Computed values

[B2GP-PLYP-D3(BJ)//ωB97X-D3(BJ)] loss of Cl⁻ from HfCl(OH)2 on gas-phase electron attachment to leave neutral Hf(OH)2 (remark: not checked against measurements): thermochemical onset at 0 K = 1.61 eV
[transition-state theory on ωB97M-V//r2SCAN+rVV10] a-Si3N4 (F: 4.3 nm⁻², NH: 4.3 nm⁻²), reaction F* + BuSH → SBu* + HF (BuSH = butanethiol), 1.16 nm² slab cell, gas phase at 10 Pa (remark: not checked against measurements; its edge-sharing tetrahedra may be unusually reactive; one patch of a glass that a learned potential made; the slab has a lower form): Arrhenius-form activation energy for release of the gaseous product from the surface at 250 °C = 0.31 eV, log10 of the desorption rate constant of the gaseous product in s⁻¹ at 250 °C = 12.0
[r2SCAN] interstitial H in amorphous In-Ga-Zn oxide (In:Ga:Zn = 1:4:1), charge -1, as a hydroxyl whose O is bonded to Ga at 1.91 Å, Ga at 1.98 Å, with the next O 1.81 Å from H (remark: a learned potential made the glass; this method's wavenumbers just missed their lab check): harmonic O–H bond-stretching wavenumber = 3253 cm-1, d_O-H = 0.988 Å, Bader charge of the hydrogen atom = 0.62 e
[HSE06-D3//r2SCAN+rVV10] Si2H6 adsorbate on a hydroxylated TiO2(001) anatase surface with a terminal OH coverage of 4.7 per nm², coverage 0.78 per nm², reacted: split into SiH4 (unbound) and SiH2 (on O), 1 Si-Si and 1 Si-H bonds opened and 1 Si-H bond formed (remark: not checked against measurements; electrons probably enter the slab's conduction band, so it's sensitive to the cell and method; the real surface's reconstruction is left out; other products may be lower): E_ads for reactive adsorption from the gas phase (negative if exothermic) = -1.52 eV
[r2SCAN on HSE06 geometries] monoclinic HfO2 in P21/c, no. 14, Ta in an interstitial position, charge +2, spin 1/2, about C1 symmetry, nucleus: O with 4 Hf at 2.13 to 2.25 Å, 3.37 Å from the atom with the most spin: ¹⁷O quadrupolar coupling constant C_Q = -0.91 MHz, ∫(ρ↑ − ρ↓) dV over the atom's Voronoi cell = 0.035 electrons
[r2SCAN] indium zinc oxide (amorphous, 1 In per 3 Zn), O atom (bonded to 1 In and 3 Zn; 2.93 Å from the defect) at interstitial H (charge -1; as H on metal; nearest metals Zn at 1.6 Å, Zn at 1.7 Å, Zn at 2.6 Å, Zn at 2.6 Å and Zn at 2.8 Å) (remark: such values missed their lab check; a learned potential made the glass; usually not the lowest form at this charge; includes a lasting rearrangement of the glass): oxygen-17 quadrupolar coupling C_Q = -1.67 MHz, EFG asymmetry parameter η = 0.35
[B2GP-PLYP-D3(BJ)//ωB97X-D3(BJ)] the gas-phase dissociation YEtCl2 → YEtCl + Cl (remark: not checked against measurements): bond dissociation energy at 0 K = 5.48 eV
[r2SCAN+rVV10 on rescaled r2SCAN geometries] orthorhombic NiSi in Pnma, no. 62, He trapped at a vacancy of Ni, He with 6 Si and 4 Ni neighbors, including vacancy formation, chemical potentials from gaseous He and pure Ni (remark: not checked against measurements): energy of solution ΔE_sol (ZPE not included) = 4.32 eV, solution energy with zero-point vibrational energy (ZPVE) evaluated at the r2SCAN level = 4.43 eV
[transition-state theory on r2SCAN+rVV10] bare tungsten(110), reaction Hf(NMe2)4 → C8H23HfN4* + H* (by C-H scission; Hf(NMe2)4 = tetrakis(dimethylamido)hafnium) at a full inhibitor layer of N,N-dimethylaniline (bound by PhNMe2 → C8H10N* + ½ H2; 2.0 per nm²), 1.48 nm² slab cell, gas phase at 10 Pa (remark: not checked against measurements; with estimated vibrations): Arrhenius activation energy of the surface reaction starting from the adsorbed state at 250 °C = 1.17 eV, log10 of the pre-exponential factor for the reaction from the adsorbed state in s⁻¹ at 250 °C = 8.5, log10 of the first-order rate constant for reaction of the adsorbed species, in s⁻¹, at 250 °C = -2.8, base-10 logarithm of the reverse rate coefficient in s⁻¹ at 250 °C = 5.0, lg of the reactive collision probability at the surface at 250 °C = -14.2
[r2SCAN] Mo-rich antiphase boundary on (0 0 1) with displacement vector 1/3[0 0 -1] in C11b MoSi2: excess volume per area (against the perfect crystal with as many atoms) = 0.32 Å, nearest-neighbour Si–Si spacing (minimum) = 2.57 Å, minimum Si-Mo internuclear distance = 2.57 Å, nearest-neighbour Mo–Mo spacing (minimum) = 2.82 Å
[r2SCAN with spin–orbit coupling + Boltzmann transport with a constant mean free path] orthorhombic I in Immm, no. 71, structure optimized with r2SCAN, axes chosen so that c > b > a (remark: the same calculation in r2SCAN missed its lab check; without dispersion, so weakly bound layers or chains may lie too far apart; the lattice has imaginary phonons at 295 K in one or more functionals; a component's sign depends on the scattering that is assumed; so anisotropic that a polycrystal's value can lie far from the mean; numerically unsure, as it hardly conducts in one direction): ordinary R_H (B ∥ a, B → 0, 295 K) = 10.4 ×10⁻¹⁰ m³/C, ordinary low-field Hall coefficient R_H for B ∥ b at 295 K (negative for electrons) = 0.126 ×10⁻¹⁰ m³/C, ordinary Hall coefficient R_0 in the low-field limit (T = 295 K, H ∥ c, negative for electrons) = 2.43 ×10⁻¹⁰ m³/C, ordinary Hall effect (OHE) coefficient averaged over orientations at 295 K (weak field, negative for electrons) = 4.32 ×10⁻¹⁰ m³/C
[r2SCAN-D4//ωB97X-D3(BJ)] the gas-phase dissociative ionization e⁻ + MoCl(CO) → MoCl⁺ + CO + 2 e⁻ (remark: not checked against measurements): thermochemical onset at 0 K = 9.98 eV
[ωB97X-D3(BJ)] gaseous Ge(SiH3)3⁺, singlet, cation of: tris(silyl)germanium: ZPVE = 2.049 eV
[ωB97M-V//r2SCAN+rVV10] HCl adsorbed on GaAs(100)-(2×2), ending in As dimers with one H each, coverage 0.78 per nm², intact (remark: not checked against measurements): E_ads (negative for stable adsorption) = -0.32 eV
[r2SCAN+rVV10] (Ca, Ge) co-doped layered hexagonal GaN with 8.33% Ca and 8.33% Ge on the cation sites, layers held flat, fully relaxed Ga40Ca4Ge4N48 supercell, one special quasi-random structure: mean net Bader charge of Ga = 1.69 e, mean net Bader charge of Ca = 1.42 e, mean net Bader charge of Ge = 2.09 e, mean net Bader charge of N = -1.70 e
[HSE06//r2SCAN+rVV10] initially bare rutile SnO2(110), after replacing 4.7 O per nm² by 2 Cl each, reaction O(surface) + 2 HCl(g) → 2 Cl(surface) + H2O(g), 1.29 nm² cell (remark: not checked against measurements; sensitive to the slab's thickness): mean reaction energy between zero coverage and this coverage = -1.42 eV, mean reaction energy between 3.1 nm⁻² and this coverage = -0.75 eV